According to evGW@r2SCAN, Ca2TiSe4 (space group Cmmm) has a calculated lowest direct band-gap energy E_dir of 2.253 eV and a median energy of optical transitions of 6.070 eV.

According to HSE06, K2CdGe (space group Cmcm) has a calculated lowest direct band-gap energy E_dir of 0.731 eV.

According to PBE0-1/3+SOC, Si4H11NO2Te (space group Pmn21) has a calculated lowest direct band-gap energy E_dir of 5.505 eV.

According to M05, cesium uranyl tetrachloride (Cs2UO2Cl4) (space group C2/m) (+3% (010) biaxial strain) has a calculated lowest direct band-gap energy E_dir of 5.061 eV.

According to revTPSS, tin monocarbide (SnC) (space group R3m) has a calculated lowest direct band-gap energy E_dir of 0.710 eV.

At the HSE06 level, Sr2CoSbO6 (space group I4/m) (remark: not the ground state; doubtful: the run may have ended in a false, metastable or unconverged electronic or spin state) shows a calculated lowest direct band-gap energy E_dir of 2.373 eV and a max. atomic spin moment ms of 0.000 Bohr magnetons.

According to rVV10, tellurobismuthite (bismuth(III) telluride) (under uniaxial strain of +2.4% in the [0001] direction) has a calculated lowest direct band-gap energy E_dir of 0.338 eV. Experimentally, unstrained Bi2Te3 (R-3m) has a smallest direct gap of 0.18 eV.

According to HSE06+D3(BJ), C10H10Fe (space group P21/c) (at p = 2 GPa) has a calculated lowest direct band-gap energy E_dir of 4.945 eV.